Computed values

Calculations on the etch step *La + *OH + HCl(g) → *La-Cl + H2O(g) (HCl turning OH into H2O) on hydroxylated hexagonal La2O3(0001), with 10.0 OH per nm² (A_cell = 1.20 nm²) with RPBE//r2SCAN+rVV10 (remark: not checked against measurements; a higher saddle may lie on the way; includes a rearrangement after desorption; no saddle was found; the surface has many forms, and lower ones may exist; the surface is metastable, as it has a lower form) yield an overall reaction barrier, taken as the greatest climb from any state to a later one on the energy profile including desorption of 0.00 eV.
With r2SCAN+rVV10, we obtain for the reaction N-H* + Hf(NMe2)4 → N-Hf(NMe2)3* + HNMe2 (first ligand exchange) on amorphous Si3N4 with 4.3 NH2 and 4.3 NH per nm² (in-plane supercell area 1.16 nm²) (remark: this method missed its lab check on barriers; its edge-sharing tetrahedra may be unusually reactive; one patch of a glass that a learned potential made; the path ends above the lowest product, and the step's own rise may be far lower) an energetic span of the reaction path, desorption included (largest rise from any state to a later one) of 0.70 eV.
With HSE06-D3(BJ)//r2SCAN+rVV10 with a CCSD(T) cluster correction, we obtain for the etch step (*O)SiF3 + HF(g) + NH3(g) → *OH + NH3(g) + SiF4(g) (HF breaking the last Si-O back bond, with NH3 as the proton's relay; once the site has reacted with 2 HF) on (10-10) face of α-quartz SiO2 carrying 7.6 vicinal silanol groups per nm² (A_cell = 1.31 nm²) (remark: r2SCAN+rVV10 missed its lab check on barriers; a better way to the gas may need less; a higher saddle may lie on the way; a proton is already shared or passed in the adsorbed state) an overall reaction barrier, taken as the greatest climb from any state to a later one on the energy profile including desorption of 1.48 eV.
Calculations on the ligand transfer F* + HBr → Br* + HF, which hands Br to a top In atom (originally bonded to 6 F) on InF3(01-12) (1.17 nm² cell) with RPBE//r2SCAN+rVV10 (remark: r2SCAN+rVV10 missed its lab check on barriers; a more strongly bound state lies off this path) yield an effective barrier including desorption, defined as the largest rise from any state to a later state of 0.30 eV.
Calculations on outward diffusion of B at the Nb(110) surface (1.6 B atoms/nm², from its most stable site 2.15 to 4.3 Å deep to that up to 2.15 Å deep) with RPBE on rescaled rev-vdW-DF2 geometries (remark: not checked against measurements) yield an Ea (overall, without ZPE) of 1.14 eV.